Simulation summary

## HfSn₃Te₄ [I4mm]
r²SCAN+rVV10 results
remark: doubtful: the cell and its end members may not have kept one structure
mixing enthalpy with respect to P4/nmm HfTe and P4/nmm SnTe: 231.5 meV atom⁻¹

## HfSnTe₂ [P4mm]
DFT (LDA) results
remark: doubtful: it includes the strain energy of another functional's geometry
mixing enthalpy with respect to P4/nmm HfTe and P4/nmm SnTe: 181.6 meV atom⁻¹